First-principles data

AlN(0001) with a 3:4 ratio of adsorbed F to top-layer Al, surface Al atom (bonded to 3 N and F; 1.8 Å below the adsorbate-free surface's top heavy atom) beside reacted SiH2Cl2 (split into ClH2Si (on Al and F) and Cl (on Al)), coverage 1.00 per nm²
functional: r2SCAN ΔSCF on r2SCAN+rVV10 geometries
remark: its lab check passed, but had no case like this; the slab has an unscreened polarization field; the slab's own field lowers the top's lines by roughly 0.55 eV against the substrate's; other products may be lower
E_B(Al 2p3/2) − E_B(substrate Al 2p3/2): 0.86 eV
Al 2p3/2 XPS shift due to initial-state effects, measured from the substrate's own peak: 0.60 eV

clean amorphous Al2O3 surface, surface Al atom (bonded to 5 O; 2.4 Å below the adsorbate-free surface's top heavy atom) beside intact adsorbed ZrCl4, coverage 0.90 per nm²
functional: r2SCAN ΔSCF on r2SCAN+rVV10 geometries
remark: its lab check passed, but had no case like this; one small patch, and a learned potential made the glass; at best metastable, as a reacted form is lower
E_B(Al 2p3/2) − E_B(substrate Al 2p3/2): 0.28 eV
Al 2p3/2 XPS shift due to initial-state effects, measured from the substrate's own peak: 0.19 eV
final-state contribution to the Al 2p3/2 core-level shift relative to the substrate peak: 0.09 eV